Computed values

r²SCAN with hybrid band edges gives a-Ga0.7Ta0.3O1.8 deposited on InP (remark: a learned potential made the glass; this method failed its lab check) a conduction-edge offset (insulator relative to the semiconductor) of 1.548 eV and a valence-edge offset (barrier for holes) of 2.777 eV.